First-principles data

r2SCAN meta-GGA run on LaPt₂O₄ (I4₁/a) finished: La-site Vzz = 6.84 ×10²¹ V/m², ηQ(La) = 0.00, La quadrupolar coupling magnitude = 34.1 MHz, highest pure quadrupole resonance frequency of lanthanum = 7.30 MHz, O-site Vzz = -10.3 ×10²¹ V/m², ηQ(O) = 0.74
r2SCAN+rVV10 run on CsNaLiSb (P2₁/m) finished: hole effective mass along [010] = 0.25 m_e, hole mass parallel to the c-axis = 1.8 m_e, effective hole mass mh along the reciprocal axis a* = 12 m_e
r2SCAN meta-GGA run on Mg₂PtGe (P6₃/mmc) finished: elastic constant C11 = 204 GPa, elastic constant C12 = 108 GPa, elastic constant C13 = 32.0 GPa, elastic constant C33 = 168 GPa, elastic constant C44 = 50.9 GPa
r2SCAN meta-GGA run on La₂Pd₄ZnAl₃ (P4̄m2) finished: real permittivity ε′ at 633 nm = -8.7, optical dielectric constant (imaginary part, 633 nm) = 13
r2SCAN meta-GGA run on SrNi₂Si₃ (Cmcm) finished: per-atom electron population of the occupied Ni(3d) states = 8.9, barycentre of the filled part of the Ni 3d band referenced to the Fermi energy = -2.96 eV, per-atom electron population of the occupied Si(3p) states = 3.2, barycentre of the filled part of the Si 3p band referenced to the Fermi energy = -4.49 eV
r2SCAN+rVV10 run on Ba3Ag2Te4 (C2/m) finished: elastic constant C44 = 14.5 GPa, elastic constant C55 = 20.9 GPa, elastic constant C66 = 18.7 GPa, elastic constant C15 = -2.4 GPa, elastic constant C25 = 1.6 GPa, elastic constant C35 = -4.4 GPa
r2SCAN+rVV10 run on C₄H₁₀Cl₂NOP (P2₁/c) finished: formation energy from the elements = -0.47 eV atom⁻¹
r2SCAN meta-GGA run on VMn2Al3 (P4mm) finished: formation energy from the elements = -0.27 eV atom⁻¹
r2SCAN+U run on Ba2Fe(HP2O7)(P2O7) (P1) finished: magnetic moment = 0.23 μ_B/atom
r2SCAN meta-GGA run on PtZnIn (F-43m) finished: Fermi-level DOS including spin-orbit effects = 0.39 per eV per atom
r2SCAN+rVV10 run on HgNp₂Br₆ (P3̄1m) finished: electron effective mass mn* (density of states) = 40 m_e, conduction band effective density of states Nc at 300 K = 6.5e+21 cm^-3, separation between the lowest conduction band and the next one of the same spin = 0.00 eV, valence-band hole effective mass = 13 m_e, density of states effective mass of holes = 11 m_e, valence-band effective DOS at 300 K = 9.4e+20 cm^-3
r2SCAN meta-GGA run on CaCu2O4 (Pmna) finished: energy spacing of the two uppermost valence bands = 0.00 eV